Calculated properties

* GeNa₂Pt₂ (Immm, no. 71): r2SCAN volumetric mass density 8.36 g/cm^3, signed distance to the hull of all other phases (positive above) 50 meV per atom, cohesive energy 3.93 eV/atom, density of states at the Fermi level 0.38 per eV per atom
* BiO₃Sc(112̄0) (R3c, no. 161): r2SCAN (remark: perhaps lowered by a distortion) surface energy per unit area 1.09 J m-2
* NaAu2Tl (Cmcm), (021) surface: r2SCAN (remark: perhaps lowered by a distortion) surface energy per unit area 0.35 J m-2
* L12 CoNi3 (Pm-3m), (221) surface: r2SCAN E_vac − EF 4.61 eV